HSE06 ΔSCF on r2SCAN+rVV10 geometries run on clean Ge(100)-p(2×2) surface with asymmetric dimers, Cl atom (bonded to Ge of the surface) of reacted SiH3Cl (split into SiH3 (on Ge) and Cl (on Ge)), coverage 0.78 per nm² (remark: its lab check passed, but had no case like this; other products may be lower) finished: core-level Cl 2p3/2 binding energy (from the vacuum level of the adsorbate-free surface, calibrated to one measured line) = 203.04 eV
HSE06 ΔSCF on r2SCAN+rVV10 geometries run on α-cristobalite SiO2(101) with 4.9 single silanols per nm², Cl atom (in Cl3HW; bonded to W; Cl-W 2.32 Å; one of 2 alike) of the adsorbed product of the step O-WCl4* + AlHMe2 → O-WHCl3* + AlMe2Cl (earlier: WCl5 binds at O-H and loses Cl as HCl), coverage 0.61 per nm² (remark: its lab check passed, but had no case like this; the product may have lower forms) finished: core-level Cl 2p3/2 binding energy (from the vacuum level of the adsorbate-free surface, calibrated to one measured line) = 204.17 eV